SnPbAuCl7 (P1); r²SCAN; static dielectric constant 16.7
Ca2BiI (R-3m); GGA-PBEsol (remark: doubtful); static dielectric constant 15.3
SnCdLi2Se2Te2 (#5); GGA-PBEsol (remark: doubtful); static dielectric constant 10.6
Al3N2P (#157); GGA-PBEsol; static dielectric constant 11.7
La2SnSe4 (C2/m); GGA-PBEsol (remark: doubtful); static dielectric constant 33.6
CsYHgF6 (P312), +2% uniaxial strain along [0001]; r²SCAN; static dielectric constant 6.9
ordered TiPtSn0.75Si0.25 (#25); GGA-PBEsol (remark: doubtful); static dielectric constant 25.1
TaGaBa2O6 (#225), on the lattice of Ba2InTaO6; GGA-PBEsol (remark: doubtful: two programs disagree under PBEsol); static dielectric constant 101.3
HfBaS3 (#167); r²SCAN+D3(BJ)-ATM; static dielectric constant 53.3
RbCsTe (#129), +3% biaxial strain in the (001) plane, other dimensions held; r²SCAN; static dielectric constant 6.3
SrCu2O2 (I41/amd), +0.8% uniaxial strain along [110]; GGA-PBEsol; static dielectric constant 15.1
TiLi2F6 (#162); r²SCAN; static dielectric constant 10.0
Rb2CsP (#225); GGA-PBEsol (remark: doubtful); static dielectric constant 27.9
SrSeO4 (#88), -2.25% biaxial strain in the (001) plane; r²SCAN+D4; static dielectric constant 9.2
RbHSe (#11); GGA-PBEsol; static dielectric constant 6.3
GaCuC4PN3 (#160); DFT-LDA; static dielectric constant 3.6
orthorhombic ZnGeN2, +2.25% biaxial strain in the (001) plane, other dimensions held; r²SCAN; static dielectric constant 10.9
NaPtPS4 (I4/mcm); r²SCAN+D3(BJ)-ATM; static dielectric constant 7.4
BeO2 (#205); r²SCAN+D3(BJ)-ATM; static dielectric constant 14.8
MgSiO3 (#72); r²SCAN; static dielectric constant 4.4; vs measured: MgSiO3 (phase not stated): static permittivity 6 (ceramic, at 1 MHz)
ordered K0.75Rb0.25Cl (#65); GGA-PBEsol; static dielectric constant 5.4
Ga2Ca3As4 (#15); GGA-PBEsol (remark: doubtful); static dielectric constant 22.5
SnY2Se4 (#12); GGA-PBEsol (remark: doubtful); static dielectric constant 31.4
Sr2ScSbO6 (Fm-3m); r²SCAN; static dielectric constant 32.6; vs measured: Sr2ScSbO6 (tetragonal): static permittivity 12.5 (at 1 MHz)